- Si(111) covered with hydrogen except at the reacting site, band of the Si-Si stretch of SiH bonded to two Cl and Si (mixed with the motion of the slab's own bonds; symmetric Si-Cl stretch of Cl bonded to Si; one mode per cell) at the reacting site after the step SiH2Cl2(g) → SiHCl2* + H* (at two neighbouring top atoms (bare Si and bare Si)), 1.2 nm² per periodic cell: r2SCAN+rVV10 (remark: the product may have lower forms; less sure, as it couples to atoms that were held) harmonic normal-mode frequency 432 cm^-1, harmonic vibrational frequency upon H-to-D isotopic substitution 426 cm^-1
- hydroxylated monoclinic HfO2(-111), with 2.3 terminal OH and 2.3 bridging OH per nm², band of the antisymmetric deformation of CH3 bonded to C (2 modes per cell) at the reacting site after the step O-H* + ZnEt2 → O-ZnEt* + C2H6, 1.3 nm² cell: rev-vdW-DF2 (remark: such values missed their lab check in r2SCAN+rVV10; the product may have lower forms) harmonic band position averaged over modes with intensities as weights 1447 cm^-1
- α-quartz SiO$_2$ (P3$_2$21, No. 154), B–C defect pair (B$_{Si}$–C$_{Si}$), charge 0, C1 symmetry, local vibrational mode: the 3rd highest of 6: r²SCAN (remark: its lab check passed, but had no case like this) mode frequency (harmonic) 1341 cm^-1, harmonic local-mode frequency with boron-10 substituted for the defect's boron-11 atom 1376 cm^-1